Task: estimate the r2SCAN on r2SCAN+rVV10 geometries result for a surface Cu atom (bonded to 9 Cu, and to C of the adsorbate; 0.1 Å above the adsorbate-free surface's top heavy atom; one of 3 alike) beside intact adsorbed ScCp3 on uncovered (111) face of copper (1.14 nm⁻² coverage) (remark: partly dissociated, with a bond stretched by over 18%).
Answer: Bader charge of Cu (ground state) 0.12 e, Bader charge of Cu (with the core hole, counting its charge) 0.61 e and range of the initial-state Cu 2p3/2 shifts over the like atoms (highest less lowest) 0.10 eV